Computed values

Q: What does DFT-HSE06 give for an O atom (bonded to 1 O at 1.44 Å and 1 Si at 1.65 Å with an angle of 100°; bonded to the added O; 3.9 Å into the amorphous SiO2 from the interface) at an O dangling bond (backed by one Si) with added OH (charge 0; 3.0 Å into the amorphous SiO2 from the interface) in a stack of SiO2 on (001) silicon (remark: one small model of the interface)?
A: The IAO-derived net atomic charge q(O) in the ground state is -0.50 e.

Q: What does HSE06 on r²SCAN geometries give for the O atom (of those within 4 Å) whose 1s level changes most at an O vacancy (charge 0) in amorphous indium-zinc oxide (1:3 In:Zn) (remark: such values missed their lab check; a learned potential made the glass; most sites may ionize in a larger cell; some sites aren't minima in HSE06; some sites include a lasting rearrangement of the glass)?
A: The ¹⁷O C_Q magnitude (mean of the 11 sites with 1 In and 3 Zn neighbors) is 2.46 MHz and the size of the quadrupole coupling C_Q of ¹⁷O, mean over the 7 sites where it's bonded to 4 Zn is 2.38 MHz.

Q: What does r²SCAN+rVV10 give for a cluster of 2 Ti atoms on the clean β-Si3N4(0001) surface (lowest-energy configuration found, surface reaction allowed) (remark: it reacts with the surface, and a lower structure may well be missing; the surface is metastable, as it has a lower form)?
A: The minimum intra-cluster Ti-Ti bond length is 2.75 Å, the d_min to surface N is 1.88 Å, the sum of the Bader charges of the cluster atoms is 3.50 e and the net Hirshfeld spin moment of the cluster is 1.5 μ_B.

Task: estimate the DFT-PBEsol result for C54 TiSi2 with Al substituted on Si sites at the (101) twin boundary (0.80 nm² of boundary area per solute atom, cell axes in order of increasing length a, b, c) (remark: not checked against measurements).
Answer: effect of solute on work of separation, per solute atom, Rice-Wang (positive = cohesion-enhancing, negative = embrittling), ground-state solute site on either fracture surface -0.41 eV